DFT results

When Rh₃LaB₂ in P6/mmm (r2SCAN-relaxed structure) is calculated with r²SCAN with spin–orbit coupling, the ⟨vF⟩ is 5.73 ×10⁵ m/s. We ran r2SCAN meta-GGA on O at a Σ = 13 (320)[001] symmetric tilt GB in face-centred cubic Cu (area per solute atom of 0.69 nm²) (remark: not checked against measurements) and found that its EFS^seg (interstitial site in bulk Cu, solute unmoved by the cleavage, negative = binding) is -1.74 eV. We ran r²SCAN+rVV10//rev-vdW-DF2 on Ir(cyclo[C(CHCH3)CHCHCHCH]) adsorbed on Si-terminated IrSi(011) (axes b < a < c) (remark: the same calculation in rev-vdW-DF2 missed its lab check) and found that its ΔEf (vs. Ir(s), CH₄(g), H₂(g)) is 6.31 eV. We ran transition-state theory on PBE0-D3(BJ) on r²SCAN+rVV10 geometries on one NH3 molecule in a-C:H network whose H atomic fraction is 36% (represented by C₉₆H₅₄) (remark: not checked against measurements; the glass is a bond-switching model; may hold only below about 10^4 Pa; for the intact gas, which may also react with the glass; uncertain by an order of magnitude or more; a real film may be far more permeable) and found that its lg P at 25 °C (permeability P in mol/(m·s·Pa), dilute permeant, median over 5 cells) is -42.6. We ran r2SCAN meta-GGA on an O atom (bonded to 1 In and 2 Ga; 3.60 Å from the defect) at an O vacancy (charge +2; the missing O was bonded to 2 Ga and 2 Zn; nearest metals Ga at 2.1 Å, Zn at 2.2 Å, Zn at 2.3 Å, Ga at 2.3 Å and In at 3.4 Å) in amorphous InGaZnO₄ quenched at 3 K/ps (remark: such values missed their lab check; a learned potential made the glass) and found that its C_Q(¹⁷O) is 5.14 MHz and its ηQ is 0.13. We ran DD-PBE0 on HSE06 geometries on antisite Si on the C sublattice (Si_C) in 4H-SiC in P6₃mc (4H polytype, charge +1, spin 1/2, on the quasi-cubic site of C, about C1 symmetry, nucleus: Si with 4 Si at 2.16 to 2.22 Å, part of the defect and with the most spin) (remark: the isotropic part lacks core polarization) and found that its A_iso(²⁹Si) is -4.26 MHz and its anisotropic ²⁹Si hyperfine constant b (A∥ = a + 2b) is -40.5 MHz. We ran ωB97M-V//r²SCAN+rVV10 on bis(cyclopentadienyl)dihydridomolybdenum adsorbed on a full inhibitor layer of bis(dimethylamino)dimethylsilane (bound by SiMe2(NMe2)2 + H* → SiC4H12N* + C2H7N; 2.1 per nm²) on a-SiO₂ (4.1 OH/nm²) (slab cell with a surface area of 1.45 nm²) (remark: not checked against measurements; one patch of a glass that a learned potential made; the slab has a lower form) and found that its molecular E_ads, negative for exothermic adsorption is -0.90 eV. When the reaction O2* → 2 O* on Rh(111) precovered with 6.0 O per nm² (1.01 nm² cell) is calculated with harmonic transition-state theory on r²SCAN+rVV10//rev-vdW-DF2 (remark: the same calculation in rev-vdW-DF2 missed its lab check on clean surfaces' barriers; the slab's lower magnetic state isn't used), the log10 k_fwd (s⁻¹) at 200 °C is 7.3, the log10 k_fwd (s⁻¹) at 300 °C is 8.3, the log10 k_fwd (s⁻¹) at 400 °C is 9.0 and the lg(k_rev/s⁻¹) at 300 °C, site-normalised, unit coverages is -10.4. When GaAs is calculated with DFT (PBEsol), the isotropic on-site force constant of Ga is 9.3 eV/Å². We ran HSE06 (partly with r²SCAN force constants) + T-matrix and Boltzmann transport on Li at the In position (Li_In) in bixbyite In₂O₃ in Ia3̄ (In site with C2 symmetry, charge state -2, free-carrier scattering neglected) (remark: the same calculation in r2SCAN missed its lab check on dopants that give free carriers; the defect's scattering is probably a little low; the change in the bonds probably reaches beyond the atoms calculated; rough, as an atom is too loosely held to be harmonic) and found that its phononic thermal conductivity at 300 K with 1 × 10¹⁷ defects per cubic centimeter is 12.8 W/m·K, its κL at 300 K with 1 × 10¹⁸ defects/cm³ is 12.7 W/m·K, its lattice thermal conductivity κl (300 K, 1e19 defects/cm³) is 12.3 W/m·K, its kph (300 K, defect conc. 1e20 cm⁻³) is 10.0 W/m·K and its phonon thermal conductivity at 300 K and a defect density of 1 × 10²¹ cm⁻³ is 5.40 W/m·K. We ran PBEsol on r²SCAN+rVV10 geometries on RP Ba₄Sn₃O₁₀ (zero-stress I4/mmm geometry, axes as in the high-symmetry RP parent cell, a ≤ b) (remark: this method missed its lab check) and found that its optical dielectric constant along the a axis is 4.66, its ε^∞_bb is 4.66 and its optical permittivity ε∞ along c is 4.69. We ran harmonic transition-state theory on RPBE//rev-vdW-DF2 on CI(ads) → C(ads) + I(ads) on Ru(0001) (remark: no saddle was found on the path) and found that its log10 k_fwd (s⁻¹) at 200 °C is 13.0, its log10 k_fwd (s⁻¹) at 300 °C is 13.0, its log10 k_fwd (s⁻¹) at 400 °C is 13.1 and its lg(k_rev/s⁻¹) at 300 °C, site-normalised, unit coverages is -1.3. When an O atom (neighbours Ga at 1.81 Å (which has 3 O), Zn at 1.97 Å (4 O), In at 2.10 Å (6 O); 3.04 Å from the defect) at an O vacancy (charge +1; the missing O was bonded to 1 In, 1 Ga and 1 Zn; nearest metals Ga at 1.8 Å, Zn at 1.9 Å, In at 2.4 Å, Zn at 3.3 Å and Zn at 3.4 Å) in amorphous 2:1:2 indium-gallium-zinc oxide is calculated with HSE06 on r²SCAN geometries (remark: a learned potential made the glass; this form is never the stable one in HSE06), the site-projected s spin magnetisation (PAW sphere) is 0.004 electrons and the p-orbital spin population in the atom's PAW sphere is 0.047 electrons. We ran PBE0-D3(BJ)/SMD//B3LYP-D4 with 12 explicit outer waters on the aqueous equilibrium [NbO(OH)4(H2O)]⁻ + C6H6O2 ⇌ [NbO(C6H4O2)(OH)2(H2O)]⁻ + 2 H2O (ligand, in any protonation state: catecholate) (remark: not checked against measurements, and ωB97M-V/SMD's mean absolute error on binding constants is 1.8 log units) and found that its decadic logarithm of Keq at 25 °C is 9.6. When gaseous W(CO)2(N2)⁻ (doublet, anion of: dicarbonyl(dinitrogen)tungsten) is calculated with ωB97X-D3(BJ), the stockholder (Hirshfeld) charge on W is -0.16 e, the charge per CO ligand (Hirshfeld) is -0.33 e, the Hirshfeld charge on the dinitrogen ligand is -0.19 e, the integrated spin density on the W atom (Hirshfeld partitioning) is 0.96, the spin population of each coordinated CO from Hirshfeld analysis is 0.01 and the Hirshfeld spin population on the dinitrogen ligand is 0.01. We ran RPBE//r²SCAN+rVV10 on the reaction Hf(OCH3)* + Cl* + CH3OH(g) → Hf(OCH3)2* + HCl(g) at a top Hf atom (originally bonded to 4 O and 3 Cl) on chlorinated monoclinic HfO2(-111), with 9.2 Cl per nm² (1.31 nm² cell) (remark: not checked against measurements; includes the strain of a crowded layer; may include a rearrangement of the surface) and found that its energy of reaction for ligand uptake is -0.05 eV.